Calculated properties

We ran r²SCAN on Hf5GaSn3 [P63/mcm] and found that its computed energy band gap is 0.00 eV.